Computed values

Within BEEF-vdW, YCuAl4Ge2 [R-3m] is found to have a formation energy per atom of -0.31 eV/atom.
SrPbHf2O6 [Pmma] (Pmma order with 33% unlike pairs) was studied in r2SCAN, where its formation energy per atom equals -3.30 eV/atom.
C26H10N4S4 [P-1] was studied in rev-vdW-DF2 (remark: doubtful: it includes the strain energy of another functional's geometry), where its formation energy per atom equals 0.16 eV/atom.
MoZrSeTe3 [P3m1] was studied in rVV10, where its formation energy per atom equals -0.54 eV/atom.
AgCdGaTe3 [Cm] (Cm ordered phase, 57% dissimilar pairs) was studied in PET-OMAD-S+D3(BJ) (machine-learned potential), where its formation energy per atom equals -0.15 eV/atom.
Within r2SCAN, Au2ZnSiS4 [Pc] is found to have a formation energy per atom of -0.50 eV/atom.
Within PET-OMat-S (machine-learned potential), CaNi5AlGa [Cmcm] is found to have a formation energy per atom of -0.23 eV/atom.
Within r2SCAN+SOC, BaSr3Pd [I4mm] is found to have a formation energy per atom of -0.30 eV/atom.
Within LDA, RuPt4Zn [P4/mmm] (remark: doubtful: it includes the strain energy of another functional's geometry) is found to have a formation energy per atom of -0.21 eV/atom.
Hf3AuN [Pm-3m] was studied in r2SCAN+D3(BJ)-ATM, where its formation energy per atom equals -1.02 eV/atom.
Within r2SCAN, MgLa3Fe [Pm-3m] is found to have a formation energy per atom of 0.09 eV/atom.
Cu6GaSb [Pmm2] was studied in r2SCAN, where its formation energy per atom equals 0.00 eV/atom.
Within PBEsol, ordered Mg0.25Cd0.5Zn0.25Te [R3m] (R3m ordered phase, 30% dissimilar pairs) is found to have a formation energy per atom of -0.48 eV/atom.
Cu8Ag3 [C2/m] was studied in TM (remark: doubtful: it includes the strain energy of another functional's geometry), where its formation energy per atom equals 0.10 eV/atom.
Within r2SCAN+rVV10, MgSn3S2Se2 [R-3m] (remark: doubtful: it includes the strain energy of another functional's geometry) is found to have a formation energy per atom of -0.71 eV/atom.
Ir7In [Fm-3m] was studied in PET-MAD-S 1.6 (machine-learned potential), where its formation energy per atom equals 0.04 eV/atom.